Calculations on the dissociation of adsorbed CH2NC into adsorbed CHNC and H on Ru(0001) with r2SCAN+rVV10//rev-vdW-DF2 (remark: not checked against measurements) yield a ΔEr (each adsorbed species calculated separately) of -0.27 eV.
With r2SCAN meta-GGA, we obtain for La-substituted wurtzite GaN (33.3% cation-site substitution) ((0001) film, εxx = εyy = +1%, single SQS cell (Ga32La16N48), single ferroelectric domain) (remark: not checked against measurements) an elastic tensor component C11 of 173 GPa, an elastic tensor component C12 of 96 GPa, an elastic tensor component C13 of 93 GPa, an elastic tensor component C33 of 203 GPa and an elastic tensor component C44 of 40 GPa.
Calculations on the gas-phase dissociative electron attachment e⁻ + 1,3-C4H6 → CH2CHCHCH + H⁻ (parent molecule: 1,3-butadiene) with B2GP-PLYP-D3(BJ)//ωB97X-D3(BJ) (remark: not checked against measurements) yield a minimum energy thermochemically required for the reaction at 0 K of 4.23 eV.
Calculations on the electron-induced loss of a singly charged chlorine cation from gas-phase TiHCl3 leaving neutral TiHCl2 and 2 free electrons with B2GP-PLYP-D3(BJ)//ωB97X-D3(BJ) (remark: not checked against measurements) yield a minimum energy thermochemically required for the reaction at 0 K of 17.17 eV.
With harmonic transition-state theory on rev-vdW-DF2, we obtain for splitting of CHCHCCHCH* into CHCHCCH* + CH* on the mixed cobalt/silicon-terminated CoSi2(110) surface (remark: this method missed its lab check on barriers) a log10 of the rate constant of the forward reaction in s⁻¹ at 200 °C of -5.6, a log10 of the rate constant of the forward reaction in s⁻¹ at 300 °C of -2.3, a log10 of the rate constant of the forward reaction in s⁻¹ at 400 °C of 0.0 and a log10 of the reverse reaction rate per site in s⁻¹ at unit coverages and 300 °C of 4.5.
With HSE06 hybrid DFT, we obtain for the tetragonal (P42/nmc) phase of ZrO2 doped with Mg on 6.25% of cation sites, with 3.12% of the O sites vacant for charge compensation (σ = 0, single SQS configuration, Zr30Mg2O62) (remark: not checked against measurements) a calculated band gap (counting any defect levels) of 5.7 eV.
Calculations on the reaction O-H* + Hf(MeCp)2Me2 → O-Hf(MeCp)2Me* + CH4 (Hf(MeCp)2Me2 = dimethylbis(methylcyclopentadienyl)hafnium) on methylated amorphous SiO2 (a model of SiOCH), with 2.8 Si-CH3 and 1.4 OH per nm² (1.45 nm² cell) with ωB97M-V//r2SCAN+rVV10 (remark: not checked against measurements; one patch of a glass that a learned potential made; the slab may have a lower form) yield a ΔE, separated reactants → adsorbed products of -2.87 eV, a net reaction energy with reactants and products at infinite separation of -2.70 eV and an energy of desorption of the volatile product of 0.17 eV.
With harmonic transition-state theory on RPBE//rev-vdW-DF2, we obtain for the reaction cyclo[C(CH2CH3)CH2CH2CH2CH2CH2]* → cyclo[C(CH2CH3)CH2CH2CH2CH2CH]* + H* on Mo(110) a log10 of the rate constant of the forward reaction in s⁻¹ at 200 °C of 11.3, a log10 of the rate constant of the forward reaction in s⁻¹ at 300 °C of 11.7, a log10 of the rate constant of the forward reaction in s⁻¹ at 400 °C of 12.0 and a log10 of the reverse reaction rate per site in s⁻¹ at unit coverages and 300 °C of 6.0.
Calculations on interstitial fluorine (F_i) diffusion in Rh (Fm-3m, cubic) with RPBE on rescaled r2SCAN geometries (remark: not checked against measurements) yield a migration energy for three-dimensional diffusion excluding zero-point energy of 0.81 eV and a ZPE-corrected 3D migration barrier (ZPE from r2SCAN) of 0.76 eV.
Calculations on H2SO4-mediated W–O bond scission in the WO3 model cluster WO2(OH)-OWO2OH in water (microsolvated by 3 additional H2O, c(preassociated etchant) = 1 mol/L, entering ligand first adds to the metal center) with ωB97M-V/SMD//B3LYP-D4 (remark: this method missed its lab check; the change with temperature is unreliable; a lower path may exist; the metal has fewer neighbors than in many solids, so may react far more easily than its film; the metal may hold too few waters; ωB97M-V's barriers on metals are below measured ones; forms with a further bridge, which can be much lower, were left out) yield a Gibbs free energy barrier at 80 °C (largest rise from the reactants or any preceding minimum) of 49.3 kJ mol⁻¹, a per-bond log10 TST rate (rate in s⁻¹) for 1 M preassociated etchant at T = 80 °C of 5.6, a Gibbs free energy barrier at 160 °C (largest rise from the reactants or any preceding minimum) of 53.8 kJ mol⁻¹ and a per-bond log10 TST rate (rate in s⁻¹) for 1 M preassociated etchant at T = 160 °C of 6.5.
Calculations on the gas-phase reaction Nb(OiPr)5 → NbH(OiPr)4 + Me2CO with ωB97M(2)//PBE0-D3(BJ) (remark: not checked against measurements) yield a reaction enthalpy at 298 K of 175.8 kJ mol⁻¹.
With ωB97M-V/SMD//B3LYP-D4, we obtain for the aqueous cleavage of the Si-C bond of SiF3-CH3 (a cluster model of a low-k organosilicate) by water (helped by NH3) (3 further explicit waters, etchant at 1 mol/L, associative path) (remark: this method missed its lab check) a gas-phase electronic component of the free-energy barrier at 25 °C of 194.7 kJ mol⁻¹, a ΔΔG‡_solv (continuum model, 25 °C) of -41.0 kJ mol⁻¹, a contribution of the zero-point energy change to the free energy of activation at 25 °C of -13.3 kJ mol⁻¹, a thermal enthalpy term ΔH‡_therm of the Gibbs energy of activation at 25 °C of -2.2 kJ mol⁻¹ and a −TΔ‡S (25 °C) of 5.9 kJ mol⁻¹.
With r2SCAN molecular dynamics, we obtain for the Mg recoil in Mg1 O1 (Fm-3m, cubic) (184-atom simulation box at 0 K, one trajectory at recoil energy 97.2 eV, 6 bonded O neighbours, knock-on along [-0.1 0.11 -1] at 8° to the direction towards one of them, O atom 2.1 Å forward along the recoil axis and 0.3 Å off it) a PKA displacement magnitude Δr(t = 384.77 fs) of 4.50 Å.
Calculations on a Ga atom (bonded to 5 O at 1.86 to 1.98 Å) in amorphous InGaZnO4 (cooled at 3 K/ps) (defect-free, quenched sample 3) with r2SCAN with semicore states (remark: such values missed their lab check; a learned potential made the glass) yield a C_Q (e²qQ/h) of ⁷¹Ga of 19.5 MHz.
Calculations on the reaction Si-Si + HF → Si-F + H-Si of one molecule with one Si-Si bond in amorphous hydrogenated silicon-rich nitride (SiN:H) with 13 atomic percent hydrogen (simulation cell Si52N56H16) (one typical site, d(Si–Si) = 2.33 Å, attacked Si bound to 3 N + 1 Si, leaving Si to 2 N + 2 Si, ∠(attacked–leaving–neighbor) = 102°, 111°, 134°) with r2SCAN+rVV10 (remark: the glass is a bond-switching model) yield a calculated band gap Eg at Γ of the pristine host (no molecule present) of 2.51 eV, a calculated Eg(Γ) of the cell in the reactant complex of 2.50 eV, a calculated gamma-point energy gap of the simulation cell at the TS geometry of 2.65 eV and a calculated Γ-point band gap of the product supercell of 2.59 eV.
Calculations on a silicon interstitial (Si_i) in cubic Y2O3 (Ia-3, cubic) with DD-RSH-CAM yield a Si–O nearest-neighbour bond length for charge +4 of 1.61 Å, a Si–O nearest-neighbour bond length for charge +3 of 1.60 Å, a Si–O nearest-neighbour bond length for charge +2 of 1.69 Å, a Si–O nearest-neighbour bond length for charge 0 of 1.70 Å and a Si–O nearest-neighbour bond length for charge -2 of 1.72 Å.